crystal & symmetry & case & theory & surface formation energy [J/m^2] \\
\hline
(11$\bar{2}$0)-oriented B$_{3}$N$_{2}$P surface & P3m1 & 8.3 Å thin film & DFT (PBEsol) & 0.6 \\